{"compound": "Ac3CmSb4", "space_group": "I4/mmm", "method": "r2SCAN", "formation energy [eV per atom]": -1.4}
{"compound": "TiMn6Ge6", "space_group": "P6/mmm, #191", "method": "r2SCAN", "formation energy [eV per atom]": -0.2}
{"compound": "MnCrF6", "space_group": "I4/mmm", "method": "r2SCAN", "formation energy [eV per atom]": -2.9}
{"compound": "RbTaF6", "space_group": "R-3, #148", "method": "r2SCAN", "formation energy [eV per atom]": -3.5}
{"compound": "PbTa2O6", "space_group": "R3m, #160", "method": "r2SCAN", "formation energy [eV per atom]": -2.7}
{"compound": "NaCaYF6", "space_group": "P312", "method": "r2SCAN", "formation energy [eV per atom]": -4.0}
{"compound": "SrPtAl2Si", "space_group": "I4mm", "method": "PBE", "formation energy [eV per atom]": -0.8}
{"compound": "Sr2NbMoO6", "space_group": "I4/m", "method": "r2SCAN+rVV10", "formation energy [eV per atom]": -3.0}
{"compound": "Cs4SnF6", "space_group": "Imm2, #44", "method": "r2SCAN+rVV10", "formation energy [eV per atom]": -2.8}
{"compound": "CaGa2N2", "space_group": "R-3m, #166", "method": "r2SCAN", "formation energy [eV per atom]": -0.8}
{"compound": "Li3Ni4MnO8", "space_group": "P1, #1", "method": "r2SCAN", "formation energy [eV per atom]": -1.7}
{"compound": "Zr2TiSe2S4", "space_group": "P-3m1, #164", "method": "r2SCAN+rVV10", "formation energy [eV per atom]": -1.6}